Calculated properties

[r2SCAN (VASP, unrelaxed, k points: 2)] Ga for Ge in plane 4 (site 3, with 1 Ge and 3 Si as neighbours) at a contact of amorphous Ti0.50(Si,Ge)0.50 on Si0.5Ge0.5, sample 4: ΔE_seg (bulk reference) = -0.24 eV, ΔSBH for electrons = 0.601 eV
[HSE06 + SOC] Si/amorphous Ti₀.₆₂Si₀.₃₈ interface (sample 2) with S in place of Si at site 1 of layer 1 (neighboring atoms: 2 Ti and 5 Si): ΔE_seg (bulk reference) = -1.59 eV, ΔSBH for electrons = 0.016 eV
[HSE06 + SOC] Sb for Ge in the film (site 6, with 5 Ti, 1 Ge and 1 Si as neighbours) at a contact of amorphous Ti0.50(Si,Ge)0.50 on Si0.5Ge0.5, wide sample 4: ΔE_seg (bulk reference) = -0.86 eV, ΔSBH for electrons = -0.004 eV
[r2SCAN (our DFT code, on VASP's structure, cells: 2)] arsenic dopant replacing silicon at site 2 of atomic plane 4 (coordinated by 4 Si) at the interface between silicon and amorphous Co₀.₅₀Si₀.₅₀, sample 2: ΔE_seg (bulk reference) = -0.74 eV, ΔSBH for electrons = -0.810 eV